Relaxed structures from a DFT study of these cases:
- C on O's site with added H near the interface of amorphous Al2O3 on amorphous InGaZnO4
- C on O's site near the interface of amorphous Al2O3 on amorphous InGaZnO4

They can include metastable forms and reference structures, such as a clean host or a free molecule. Learned potentials proposed many of the starting structures, and made any amorphous part.

A periodic cell (Al52CGa20HIn20O157Zn20, charge +4, net moment 1 μB), relaxed in r2SCAN:
271
Lattice="11 0 0 0 11 0 0 0 25.6374" pbc="T T T"
Ga 8.289 3.624 0.205
O 7.537 9.439 0.258
O 0.278 9.891 0.286
In 2.511 3.846 0.426
Zn 6.845 0.193 0.629
Zn 3.543 0.451 0.626
O 5.686 7.14 0.69
O 8.978 5.252 0.862
Ga 5.733 5.26 0.962
In 10.934 6.097 1.029
In 9.387 9.059 1.035
In 3.556 7.476 1.11
O 1.375 7.673 1.143
O 5.875 3.199 1.19
O 3.865 5.244 1.424
O 3.108 2.151 1.593
Zn 10.859 2.851 1.625
O 3.362 9.749 1.622
O 8.95 2.637 1.663
O 0.413 0.952 1.766
Zn 1.474 9.591 1.862
O 0.851 4.433 2.138
O 5.814 0.276 2.338
O 9.588 7.445 2.474
Ga 5.851 2.082 2.585
Zn 8.372 5.67 2.624
O 8.864 10.442 2.629
O 6.361 5.477 2.906
Ga 10.417 0.26 3.127
O 4.267 7.591 3.144
Zn 4.428 4.703 3.259
Ga 2.822 1.923 3.352
In 4.447 9.812 3.432
Zn 8.758 2.825 3.572
O 0.464 9.674 3.601
O 1.11 6.725 3.707
Ga 10.735 7.917 3.85
O 4.575 2.74 3.868
Ga 1.17 4.865 3.909
O 7.064 1.989 4.032
O 9.309 4.632 3.992
O 3.066 0.317 4.161
O 6.256 9.167 4.246
O 1.63 2.939 4.308
In 6.028 7.121 4.323
In 7.581 10.764 4.331
O 10.001 1.466 4.434
Zn 2.862 7.14 4.399
O 3.059 5.16 4.541
Zn 1.745 10.199 5.065
O 3.081 8.838 5.259
Ga 5.556 2.017 5.38
Zn 0.07 2.613 5.571
O 10.334 7.521 5.581
O 0.55 4.797 5.811
O 7.599 6.823 5.766
O 9 10.123 5.809
O 6.283 0.45 5.934
In 9.155 5.361 5.87
O 6.507 3.772 6.043
In 2.666 3.809 6.111
O 4.898 6.757 6.196
O 4.144 2.315 6.571
C 7.434 3.939 6.78
Zn 0.503 6.506 6.799
In 8.869 8.321 6.867
O 1.024 10.522 6.859
In 10.018 0.362 7.136
O 1.417 2.4 7.062
O 9.732 2.478 7.121
In 3.914 8.35 7.089
H 4.309 5.309 7.29
Zn 2.748 0.864 7.364
Zn 6.409 6.722 7.394
O 9.633 6.213 7.73
O 1.889 7.5 7.735
O 3.726 4.686 7.784
O 4.051 10.381 7.775
O 7.082 8.666 7.942
In 6.271 10.773 7.885
Ga 1.066 9.162 8.158
Ga 4.448 2.883 8.422
O 8.358 0.261 8.479
O 6.027 1.895 8.582
In 8.069 2.466 8.569
O 10.286 8.886 8.556
In 0.226 3.095 8.713
O 6.511 5.677 9.013
O 4.676 8.132 9.104
O 10.921 1.02 9.23
O 3.103 1.815 9.154
Zn 8.55 5.535 9.251
Zn 2.125 6.254 9.319
O 9.38 3.81 9.624
O 2.033 9.806 9.556
Ga 3.909 9.725 9.739
O 1.602 4.254 9.813
Zn 1.683 0.625 10.002
In 6.641 8.392 10.003
O 5.72 10.439 10.006
O 4.675 3.569 10.21
Ga 10.12 7.933 10.2
Ga 5.15 5.347 10.27
O 0.509 6.794 10.433
O 8.405 7.178 10.372
In 9.396 0.198 10.463
O 3.577 6.343 10.538
Zn 5.953 1.439 10.573
O 7.904 1.72 10.643
Ga 2.9 3.153 10.858
O 9.847 9.377 11.336
O 2.062 1.645 11.527
O 3.57 9.384 11.675
In 9.121 2.953 11.791
In 1.055 5.295 11.805
O 5.681 5.978 11.945
Ga 4.356 7.452 11.885
O 6.008 8.518 12.079
Zn 7.7 6.415 12.194
O 10.116 0.999 12.32
O 5.153 1.267 12.276
O 2.846 4.288 12.342
O 10.971 3.59 12.363
O 8.234 4.654 12.49
Zn 5.126 10.364 12.504
Ga 0.891 1.331 12.873
Ga 2.325 9.092 13.174
Ga 9.887 9.054 13.186
O 3.286 7.372 13.342
O 8.402 7.875 13.319
Zn 4.338 4.838 13.368
O 0.581 8.277 13.412
Ga 5.973 2.038 13.689
O 7.851 2.189 13.699
O 0.343 5.637 13.723
O 1.585 10.779 13.659
O 5.906 3.857 13.926
Ga 6.803 8.515 13.943
Al 7.74 4.11 14.098
O 6.32 10.27 14.122
Al 10.978 3.97 14.204
O 0.625 2.274 14.399
Al 0.573 7.034 14.709
O 9.566 10.07 14.666
In 9.333 1.161 14.899
O 9.349 3.746 14.947
O 3.132 9.266 14.947
O 7.466 5.661 15.011
O 4.135 5.712 15.223
Al 3.653 7.541 15.243
O 5.699 7.647 15.216
O 5.356 1.508 15.374
Al 1.946 10.491 15.441
O 2.002 6.782 15.636
O 3.052 3.396 15.709
O 10.197 7.322 15.742
Al 6.2 10.995 15.741
Al 5.817 5.755 15.797
O 0.691 4.249 15.957
Al 2.459 5.056 16.015
Al 1.373 2.5 16.084
Al 8.608 6.564 16.101
O 2.247 0.991 16.232
Al 9.834 9.072 16.237
O 7.84 0.376 16.275
O 8.111 8.341 16.262
O 0.562 9.695 16.264
Al 4.577 2.804 16.379
O 10.495 1.894 16.608
O 5.723 4.161 16.72
Al 9.715 3.562 16.767
O 5.517 9.78 16.794
Al 6.487 8.258 16.951
O 8.9 5.172 17.202
O 3.941 7.689 17.244
O 8.015 2.853 17.319
O 6.669 6.429 17.343
Al 7.223 4.388 17.641
O 2.785 10.218 17.709
Al 7.869 1.192 17.845
O 2.506 5.227 17.784
O 4.284 1.983 17.892
Al 4.199 9.319 17.864
O 1.549 2.599 18.011
Al 1.064 9.636 17.972
Al 2.647 1.067 18.105
Al 2.718 6.891 18.3
O 10.125 9.141 18.316
O 10.328 3.55 18.517
O 1.362 7.996 18.498
O 6.44 0.545 18.647
Al 10.874 1.798 18.622
Al 1.169 4.318 18.637
O 6.726 8.522 18.716
O 0.855 0.206 18.783
O 9.297 0.846 18.797
O 0.135 5.776 18.849
Al 9.463 5.098 19.196
Al 7.204 6.82 19.172
Al 10.713 7.468 19.205
O 7.441 4.817 19.338
O 8.954 6.894 19.278
Al 5.088 1.554 19.45
O 4.551 9.363 19.648
Al 9.473 10.286 19.587
Al 6.368 9.993 19.803
O 3.341 0.927 19.862
O 3.435 6.756 19.915
O 1.893 4.239 20.319
O 0.458 1.907 20.409
O 5.96 2.848 20.416
O 5.938 6.435 20.371
O 8 10.15 20.48
Al 0.967 0.186 20.674
Al 4.82 7.792 20.746
Al 6.135 4.662 20.781
O 2.09 9.768 20.836
O 5.57 0.392 20.889
O 9.749 4.752 20.917
O 0.112 7.503 20.945
Al 3.752 10.518 20.922
Al 2.937 5.491 21.044
O 10.461 10.299 21.01
Al 1.3 2.989 21.446
O 6.172 8.825 21.489
O 4.369 4.607 21.65
Al 1.668 8.171 21.745
Al 6.572 1.709 21.763
Al 0.035 5.803 21.784
O 3.593 8.186 22.026
O 1.792 6.271 22.137
Al 7.611 9.613 22.117
O 8.248 2.315 22.18
Al 8.878 4.142 22.348
O 7.195 4.841 22.279
O 0.971 0.46 22.498
O 2.679 2.451 22.501
O 0.392 3.935 22.591
O 3.859 10.919 22.741
Al 10.612 10.205 22.82
Al 4.125 3.376 22.903
O 7.051 0.116 23.032
O 9.067 9.048 22.965
O 5.594 2.396 23.107
O 9.806 5.922 23.101
Al 2.446 0.831 23.277
O 0.784 8.852 23.267
Al 4.135 7.889 23.648
Al 6.592 5.739 23.676
O 5.039 6.433 23.693
Al 9.274 7.44 23.748
Al 5.36 10.809 23.69
Al 8.61 1.57 23.777
O 9.288 3.464 24.149
O 9.978 0.469 24.169
O 7.585 7.135 24.213
Al 0.06 3.888 24.28
O 5.349 9.117 24.263
O 4.056 3.476 24.687
O 2.832 8.018 24.806
O 2.12 0.515 24.948
Al 5.696 2.617 24.991
O 6.665 4.547 25.048
Al 1.048 8.395 24.999
O 7.479 1.906 25.148
O 1.02 5.089 25.15
O 5.175 0.786 25.194
O 10.274 7.663 25.212
Al 6.532 8.179 25.194
O 0.535 2.554 25.363
Al 0.415 0.712 25.486

A periodic cell (Al52CGa20HIn20O157Zn20, charge +4, net moment 1 μB), relaxed in r2SCAN:
271
Lattice="11 0 0 0 11 0 0 0 25.6374" pbc="T T T"
Ga 8.33 3.62 0.193
O 7.531 9.442 0.246
O 0.278 9.892 0.268
In 2.531 3.837 0.43
Zn 3.537 0.47 0.65
Zn 6.881 0.202 0.67
O 5.714 7.143 0.696
O 9.037 5.239 0.862
Ga 5.756 5.257 0.958
In 9.386 9.065 0.996
In 10.983 6.092 1.058
In 3.583 7.488 1.069
O 1.398 7.681 1.13
O 5.864 3.199 1.167
O 3.884 5.252 1.394
O 9.007 2.627 1.647
Zn 10.907 2.855 1.603
O 3.137 2.156 1.655
O 3.324 9.786 1.661
O 0.405 0.943 1.776
Zn 1.434 9.588 1.86
O 0.923 4.402 2.126
O 5.838 0.269 2.427
O 9.487 7.49 2.476
O 8.792 10.534 2.518
Ga 5.805 2.11 2.574
Zn 8.384 5.704 2.597
O 6.393 5.481 2.892
Ga 10.348 0.282 3.106
O 4.226 7.56 3.101
Zn 4.36 4.735 3.233
Ga 2.839 1.984 3.426
Zn 8.812 2.875 3.544
In 4.303 9.809 3.507
O 0.95 6.684 3.619
O 0.347 9.662 3.556
O 7.116 2.095 3.907
O 4.603 2.818 3.888
O 9.496 4.654 3.916
Ga 1.068 4.841 3.935
Ga 10.617 7.916 3.877
In 7.394 10.77 4.136
Zn 2.717 7.131 4.229
O 3.008 0.388 4.274
In 5.972 7.117 4.285
O 1.615 2.973 4.366
O 6.076 9.181 4.383
O 10.039 1.422 4.546
O 2.989 5.193 4.517
Zn 1.604 10.236 5.001
O 2.909 8.834 5.082
Ga 5.789 2.304 5.4
O 10.257 7.463 5.601
O 8.805 9.972 5.579
Zn 0.149 2.691 5.666
O 7.52 6.744 5.736
In 9.127 5.333 5.792
O 6.467 0.669 5.882
O 0.561 4.828 5.895
O 4.814 6.732 6.124
C 7.035 3.88 6.228
In 2.711 3.953 6.194
In 9.745 0.464 6.64
O 4.26 2.442 6.571
O 0.758 10.652 6.693
In 8.763 8.288 6.838
In 3.762 8.326 6.911
Zn 0.404 6.502 6.96
Zn 2.869 0.937 7.052
O 1.526 2.453 7.138
O 9.689 2.588 7.107
Zn 6.292 6.719 7.347
O 4.119 10.387 7.324
O 6.842 4.194 7.363
H 4.396 5.226 7.471
O 1.734 7.73 7.617
O 9.475 6.119 7.696
In 6.365 10.753 7.71
O 3.763 4.641 7.923
O 6.951 8.63 7.878
Ga 0.841 9.363 8.006
O 8.425 0.239 8.298
Ga 4.47 2.756 8.493
O 10.148 8.855 8.523
O 6.123 1.884 8.634
In 8.155 2.33 8.654
In 0.206 3.096 8.763
O 4.253 8.297 9.015
O 3.394 1.222 9.063
O 6.215 6.083 9.201
O 10.927 1.082 9.339
Zn 8.45 5.55 9.29
Ga 3.884 10.186 9.259
O 1.979 9.81 9.398
O 9.267 3.82 9.62
Zn 2.323 7.571 9.609
O 5.705 10.398 9.791
In 6.369 8.246 9.907
Zn 1.677 0.664 9.992
O 1.631 3.954 9.957
O 4.55 3.516 10.238
Ga 10.054 7.918 10.179
Ga 4.87 5.35 10.335
O 0.564 6.931 10.377
O 8.354 7.176 10.359
In 9.521 0.145 10.524
Zn 6.049 1.244 10.576
O 7.996 1.564 10.685
O 3.36 6.416 10.709
Ga 2.893 3.094 11.107
O 9.883 9.335 11.366
O 2.199 1.481 11.604
In 1.179 5.345 11.657
In 9.131 2.934 11.828
O 3.429 9.359 11.789
O 5.55 5.967 11.986
Ga 4.276 7.519 11.997
O 5.936 8.536 12.019
O 5.185 1.246 12.246
Zn 7.6 6.395 12.151
O 10.951 3.689 12.272
O 10.167 0.999 12.437
O 8.143 4.628 12.438
O 2.873 4.289 12.468
Zn 4.929 10.366 12.549
Ga 0.963 1.268 12.945
Ga 9.863 8.976 13.211
O 8.336 7.851 13.291
Ga 2.294 9.092 13.28
Zn 4.368 4.902 13.45
O 0.573 8.265 13.445
O 3.267 7.334 13.477
Ga 5.972 2.034 13.68
O 7.854 2.183 13.695
O 0.546 5.637 13.661
O 1.563 10.761 13.804
Ga 6.741 8.519 13.887
O 5.909 3.841 13.96
Al 0.051 4.01 14.108
Al 7.746 4.113 14.088
O 6.245 10.263 14.096
O 0.845 2.421 14.319
Al 0.628 6.997 14.707
O 9.549 10.02 14.67
In 9.313 1.111 14.867
O 9.408 3.794 14.856
O 7.466 5.647 15.022
O 3.159 9.264 15.029
O 5.724 7.652 15.232
O 4.151 5.716 15.313
Al 3.663 7.537 15.317
O 5.339 1.501 15.363
Al 1.981 10.47 15.566
O 2.002 6.795 15.735
O 10.207 7.288 15.684
Al 6.172 10.982 15.723
O 3.07 3.416 15.754
Al 5.837 5.751 15.846
O 0.674 4.268 15.996
Al 1.408 2.52 16.056
Al 2.465 5.063 16.058
Al 8.626 6.547 16.088
O 7.818 0.351 16.244
Al 9.855 9.033 16.221
O 2.274 1.013 16.259
O 8.156 8.315 16.315
O 0.552 9.678 16.316
Al 4.595 2.805 16.391
O 10.531 1.888 16.494
Al 9.803 3.588 16.688
O 5.755 4.143 16.748
O 5.53 9.779 16.814
Al 6.518 8.263 16.962
O 8.071 2.827 17.249
O 8.925 5.16 17.186
O 3.966 7.682 17.282
O 6.681 6.433 17.361
Al 7.277 4.34 17.63
O 2.774 10.201 17.688
Al 7.89 1.179 17.807
O 2.528 5.212 17.826
O 4.301 1.972 17.9
Al 4.204 9.319 17.872
O 1.549 2.59 18.021
Al 1.05 9.61 18.023
Al 2.656 1.072 18.112
Al 2.735 6.88 18.32
O 10.151 9.111 18.378
O 10.335 3.527 18.489
O 1.382 7.978 18.547
Al 10.893 1.793 18.628
Al 1.18 4.305 18.645
O 6.473 0.553 18.655
O 6.754 8.523 18.732
O 0.874 0.202 18.802
O 9.326 0.823 18.753
O 0.145 5.755 18.872
Al 9.476 5.066 19.198
Al 7.222 6.807 19.162
Al 10.718 7.447 19.234
O 7.467 4.776 19.329
O 8.966 6.861 19.298
Al 5.106 1.543 19.451
Al 9.485 10.284 19.598
O 4.567 9.361 19.651
Al 6.39 9.993 19.804
O 3.357 0.911 19.866
O 3.467 6.744 19.929
O 1.915 4.228 20.328
O 0.462 1.905 20.423
O 5.966 2.837 20.428
O 5.966 6.419 20.369
O 8.014 10.17 20.498
Al 0.98 0.185 20.688
Al 4.848 7.782 20.739
Al 6.158 4.647 20.773
O 2.099 9.764 20.846
O 5.585 0.379 20.897
O 9.771 4.717 20.923
Al 3.769 10.504 20.935
O 0.115 7.486 20.972
O 10.471 10.306 21.023
Al 2.961 5.479 21.05
Al 1.321 2.982 21.452
O 6.196 8.811 21.493
O 4.393 4.599 21.664
Al 1.681 8.159 21.744
Al 6.583 1.697 21.761
Al 0.059 5.778 21.79
O 3.616 8.195 22.016
O 1.819 6.269 22.139
Al 7.627 9.606 22.124
O 8.255 2.301 22.183
Al 8.886 4.123 22.349
O 7.208 4.827 22.28
O 0.986 0.454 22.515
O 2.7 2.434 22.5
O 0.438 3.943 22.599
Al 10.625 10.197 22.824
O 3.879 10.915 22.759
Al 4.144 3.359 22.903
O 9.084 9.039 22.973
O 7.075 0.111 23.053
O 5.606 2.366 23.121
O 9.827 5.901 23.107
Al 2.462 0.824 23.288
O 0.797 8.845 23.266
Al 4.156 7.899 23.634
Al 6.612 5.736 23.673
O 5.064 6.444 23.709
Al 9.3 7.425 23.745
Al 5.378 10.819 23.714
Al 8.602 1.538 23.773
O 9.311 3.451 24.141
O 9.983 0.461 24.173
O 7.608 7.13 24.209
Al 0.077 3.899 24.28
O 5.361 9.119 24.263
O 4.07 3.461 24.687
O 2.85 8.036 24.792
O 2.133 0.517 24.962
Al 5.711 2.608 24.999
Al 1.06 8.39 24.992
O 6.7 4.552 25.051
O 5.195 0.776 25.238
O 7.496 1.904 25.161
O 1.043 5.092 25.156
O 10.293 7.65 25.215
Al 6.544 8.172 25.179
O 0.563 2.552 25.351
Al 0.417 0.712 25.476

A periodic cell (Al52CGa20HIn20O157Zn20, charge +3), relaxed in r2SCAN:
271
Lattice="11 0 0 0 11 0 0 0 25.6374" pbc="T T T"
Ga 8.334 3.724 0.245
O 7.538 9.474 0.293
O 0.313 9.905 0.278
In 2.547 3.931 0.425
Zn 6.87 0.249 0.692
Zn 3.55 0.531 0.665
O 5.723 7.146 0.737
Ga 5.777 5.236 1.035
O 8.938 5.342 1.036
In 9.415 9.103 1.025
In 10.939 6.126 1.086
In 3.574 7.447 1.107
O 5.852 3.18 1.193
O 1.413 7.683 1.165
O 3.89 5.26 1.446
O 9.127 2.645 1.526
O 3.035 2.206 1.6
Zn 0.019 2.904 1.572
O 0.48 0.981 1.744
O 3.391 9.839 1.668
Zn 1.51 9.59 1.848
O 0.976 4.486 2.139
O 5.891 0.351 2.456
O 9.733 7.563 2.484
O 8.927 10.466 2.616
Ga 5.955 2.205 2.695
O 6.333 5.357 2.893
Zn 8.516 5.866 2.872
Ga 10.479 0.284 3.102
O 4.22 7.579 3.125
Ga 2.729 2.102 3.352
Zn 8.994 2.874 3.426
Zn 4.336 4.77 3.355
In 4.488 9.788 3.43
O 0.596 9.775 3.608
O 7.327 2.105 3.894
O 4.552 2.771 3.877
O 9.807 4.613 3.902
O 1.039 6.738 3.904
Ga 10.767 8.046 3.944
Ga 0.857 4.852 4.006
In 6.088 7.113 4.101
O 6.308 9.172 4.232
In 7.517 10.939 4.223
O 3.242 0.537 4.322
O 10.056 1.451 4.417
O 1.53 2.987 4.416
Zn 2.859 7.132 4.492
O 2.988 5.174 4.655
O 8.039 6.723 4.827
Zn 1.826 10.238 5.11
O 3.226 8.937 5.196
Ga 4.666 1.504 5.3
Zn 0.069 2.366 5.718
O 10.465 8.137 5.734
O 6.05 0.491 5.779
In 9.021 5.02 5.813
O 8.627 10.244 5.913
H 7.472 2.509 6.005
O 0.424 4.877 6.025
O 5.085 6.825 5.958
C 7.347 3.595 6.122
In 2.504 4.026 6.341
In 8.439 8.203 6.409
O 6.228 3.986 6.463
O 3.795 2.261 6.667
Zn 0.238 6.669 6.737
O 1.001 10.65 6.844
In 4.428 8.534 6.892
O 9.597 2.277 7.233
O 1.275 2.506 7.223
In 9.868 0.098 7.349
Zn 5.37 5.628 7.381
O 9.176 6.362 7.447
Zn 2.538 0.894 7.516
O 1.793 7.529 7.576
O 6.713 8.744 7.624
O 4.06 10.456 7.708
In 6.254 10.877 7.807
O 3.805 4.601 7.918
Ga 1.046 9.16 8.003
Ga 4.346 2.864 8.447
O 6.02 1.955 8.54
O 10.275 9.042 8.534
O 8.22 0.161 8.68
In 8.058 2.349 8.692
In 0.079 3.092 8.834
O 4.375 8.08 9.017
Zn 8.344 5.646 9.091
O 6.253 5.846 9.14
O 3.141 1.653 9.286
Zn 2.308 6.887 9.297
O 10.762 1.022 9.423
O 9.177 3.93 9.524
O 1.984 9.792 9.461
Ga 3.844 9.789 9.642
In 6.444 8.171 9.683
O 1.547 4.021 9.934
O 5.63 10.39 9.967
Zn 1.529 0.529 10.077
Ga 10.094 8.006 10.109
O 8.34 7.259 10.248
O 4.667 3.438 10.307
O 0.49 6.841 10.307
Ga 4.955 5.242 10.413
Zn 5.828 1.484 10.548
In 9.275 0.171 10.678
O 3.4 6.309 10.688
O 7.836 1.736 10.761
Ga 2.844 2.977 10.922
O 9.867 9.352 11.39
O 2.016 1.471 11.607
In 1.157 5.291 11.656
O 3.521 9.356 11.662
In 9.044 3.012 11.858
Ga 4.323 7.466 11.938
O 5.556 5.934 12.026
O 6.005 8.449 11.988
Zn 7.607 6.458 12.076
O 5.14 1.227 12.288
O 10.877 3.686 12.294
Zn 5.188 10.315 12.339
O 2.857 4.168 12.36
O 8.098 4.7 12.481
O 10.037 1.012 12.554
Ga 0.875 1.264 12.977
Ga 9.881 8.953 13.22
Ga 2.347 9.118 13.219
O 8.367 7.815 13.313
Zn 4.275 4.797 13.432
O 3.29 7.398 13.417
O 0.607 8.263 13.405
Ga 5.931 2.035 13.695
O 7.81 2.229 13.743
O 0.605 5.614 13.666
O 1.549 10.745 13.776
Ga 6.752 8.473 13.882
O 5.858 3.841 13.988
Al 0.023 4.017 14.129
Al 7.697 4.136 14.113
O 6.317 10.236 14.072
O 0.811 2.428 14.336
Al 0.652 7.009 14.672
O 9.556 9.996 14.683
In 9.288 1.096 14.845
O 9.383 3.849 14.873
O 3.168 9.28 15.002
O 7.433 5.648 15.058
O 5.714 7.644 15.235
O 4.123 5.719 15.269
Al 3.666 7.552 15.287
O 5.327 1.476 15.379
Al 1.974 10.467 15.538
O 10.223 7.282 15.648
O 2.009 6.814 15.714
Al 6.182 10.959 15.695
O 3.058 3.417 15.752
Al 5.798 5.751 15.85
O 0.667 4.278 16.004
Al 2.452 5.072 16.048
Al 1.387 2.524 16.064
Al 8.651 6.531 16.054
O 7.816 0.355 16.243
Al 9.862 9.019 16.225
O 2.245 1.008 16.256
O 8.166 8.278 16.33
O 0.563 9.666 16.312
Al 4.582 2.794 16.393
O 10.497 1.897 16.492
Al 9.766 3.59 16.696
O 5.722 4.145 16.756
O 5.542 9.768 16.801
Al 6.521 8.245 16.966
O 8.912 5.179 17.2
O 8.042 2.85 17.258
O 3.957 7.69 17.271
O 6.625 6.419 17.392
Al 7.246 4.374 17.635
O 2.782 10.209 17.697
Al 7.879 1.192 17.802
O 2.516 5.227 17.816
O 4.287 1.977 17.911
Al 4.213 9.324 17.866
O 1.535 2.596 18.017
Al 1.058 9.618 18.019
Al 2.647 1.074 18.115
Al 2.733 6.892 18.317
O 10.148 9.121 18.373
O 10.322 3.537 18.491
O 1.375 7.984 18.544
O 6.465 0.56 18.65
Al 10.882 1.803 18.631
Al 1.167 4.318 18.638
O 6.753 8.529 18.733
O 0.869 0.21 18.797
O 9.315 0.835 18.754
O 0.132 5.767 18.872
Al 9.46 5.079 19.201
Al 7.209 6.813 19.174
Al 10.71 7.459 19.237
O 7.46 4.785 19.341
O 8.955 6.875 19.311
Al 5.106 1.554 19.464
O 4.563 9.364 19.649
Al 9.482 10.296 19.601
Al 6.386 10 19.805
O 3.338 0.924 19.876
O 3.459 6.755 19.928
O 1.909 4.238 20.32
O 0.462 1.916 20.421
O 5.956 6.423 20.382
O 5.978 2.836 20.452
O 8.011 10.181 20.5
Al 0.988 0.196 20.686
Al 6.153 4.652 20.795
Al 4.841 7.789 20.75
O 2.103 9.768 20.847
O 5.572 0.385 20.885
O 9.761 4.736 20.925
Al 3.773 10.517 20.934
Al 2.954 5.489 21.048
O 0.114 7.505 20.971
O 10.474 10.322 21.024
Al 1.32 2.995 21.452
O 6.194 8.815 21.486
O 4.384 4.607 21.66
Al 6.591 1.684 21.806
Al 0.048 5.802 21.788
Al 1.681 8.174 21.756
O 3.615 8.193 22.035
O 1.81 6.278 22.137
Al 7.613 9.624 22.13
O 8.265 2.332 22.231
O 7.199 4.855 22.305
Al 8.881 4.171 22.365
O 0.995 0.471 22.508
O 2.701 2.457 22.506
O 0.428 3.966 22.592
Al 10.627 10.223 22.832
O 3.881 10.921 22.756
Al 4.149 3.38 22.917
O 7.02 0.11 23.026
O 9.078 9.072 22.982
O 5.608 2.393 23.135
O 9.803 5.937 23.094
Al 2.472 0.84 23.286
O 0.799 8.862 23.274
Al 6.605 5.755 23.711
O 5.045 6.431 23.721
Al 4.155 7.896 23.659
Al 5.365 10.81 23.735
Al 8.675 1.653 23.842
Al 9.289 7.458 23.757
O 10.01 0.501 24.188
O 9.323 3.515 24.18
O 7.598 7.159 24.232
Al 0.103 3.92 24.279
O 5.363 9.113 24.289
O 4.08 3.495 24.696
O 2.849 8.025 24.815
O 2.162 0.502 24.952
Al 5.722 2.619 25.023
Al 1.064 8.397 25.007
O 6.71 4.574 25.086
O 5.195 0.79 25.238
O 7.5 1.932 25.171
O 1.006 5.145 25.161
O 10.294 7.674 25.217
Al 6.551 8.195 25.237
O 0.626 2.572 25.304
Al 0.462 0.732 25.484
